Calculated properties

Formula, Symmetry, System, Functional, Remark, Result
body-centered cubic Nb, -, isolated Ge solute atom, DFT (r2SCAN), it replaces Nb, heat of solution from its element -1.00 eV; heat of solution at saturation 0.53 eV; change of volume -3.7 Å³ per solute atom; strongest binding with a neighbouring vacancy 0.47 eV
L12 Cu3Ag, -, isolated Y solute atom, DFT (r2SCAN), it replaces Ag; with a chemical potential of 0.0 eV for the replaced atom, heat of solution from its element 0.09 eV
Fe2CoGe, F-43m, dilute As solute, DFT (r2SCAN), it replaces Ge; with a chemical potential of -0.03 eV for the replaced atom, heat of solution from its element 0.20 eV
Ti3NbN4, Pm-3m, dilute Cu solute, DFT (r2SCAN), it replaces Nb; with a chemical potential of -1.65 eV for the replaced atom, heat of solution from its element 1.20 eV
SrCuBi, "P63/mmc, no. 194", isolated Sn solute atom, r²SCAN+rVV10, it replaces Bi; with a chemical potential of -0.19 eV for the replaced atom, heat of solution from its element 0.12 eV
CoNi3Si8, "Pm-3m, no. 221", dilute substitutional B impurity at the Si site, DFT (r2SCAN), with a chemical potential of -0.21 eV for the replaced atom, heat of solution from its element 1.33 eV
Mo2RuB2, "Pnnm, no. 58", isolated Si solute atom, DFT (r2SCAN), it replaces B; with a chemical potential of -0.77 eV for the replaced atom, heat of solution from its element -0.05 eV
hexagonal Ni3N, -, isolated Au solute atom, DFT (r2SCAN), it replaces Ni; with a chemical potential of 0.0 eV for the replaced atom, heat of solution from its element 1.75 eV